Computed values

Within r2SCAN meta-GGA, a Zn atom (bonded to 4 O; 3.51 Å from the defect) at interstitial H (charge -1; as H on metal; nearest metals Ga at 1.6 Å, Zn at 2.4 Å, Ga at 3.3 Å, Zn at 3.4 Å and Zn at 3.5 Å) in InGaZnO4 in a low-density amorphous state at 4.75 g/cm³ (remark: not checked against measurements; a learned potential made the glass; usually not the lowest form at this charge; without the cell's charged background, about 0.2 eV higher per unit of positive charge; with the core hole its sign may differ) is found to have an initial-state Zn 1s core-level binding energy shift relative to the Zn average in the defect-free film of -0.65 eV and an initial-state Zn 1s core-level binding energy shift relative to the same atom in the defect-free structure of -0.13 eV.